Computed values

r2SCAN meta-GGA predicts that interstitial H near the interface of SiO2 on Si(001) (model 2) (0.4 Å into the Si from interface 2, bonded to 2 Si at charge +1, bonded to 1 Si at charge -1) (remark: one site in one model; shallow levels aren't counted; its depth differs with its charge) has a preferred charge state for a Fermi level at the Si valence-band edge of 1 e and a thermodynamically stable charge state for E_F at the Si CBM of -1 e.

HISS gives the F-decorated N vacancy close to the interface of Si3N4 on Si(001) (0.1 Å from interface 1 on the Si side) (remark: one site in one model; shallow levels aren't counted) a preferred charge state for a Fermi level at the Si valence-band edge of 2 e and a thermodynamically stable charge state for E_F at the Si CBM of 0.00 e.

HISS predicts that an N vacancy near the interface of Si4O5N2 on Si(001) (0.1 Å into the amorphous Si4O5N2 from interface 2, at a site bonded to 3 Si) (remark: one site in one model; shallow levels aren't counted; the defect moves or rebonds away from this site; includes a wider rearrangement of the stack) has a preferred charge state for a Fermi level at the Si valence-band edge of 1 e and a thermodynamically stable charge state for E_F at the Si CBM of -1 e.

HISS predicts that interstitial H near the interfaces of HfO2 on an interfacial SiO2 layer on Si(001) (SiO2 on the top face of Si(001), in the amorphous SiO2 1.6 Å from interface 1, 1-fold Si-coordinated at charge +1, 1-fold at charge -1) (remark: one site in one model; shallow levels aren't counted; probably a metastable form) has a preferred charge state for a Fermi level at the Si valence-band edge of 1 e and a thermodynamically stable charge state for E_F at the Si CBM of -1 e.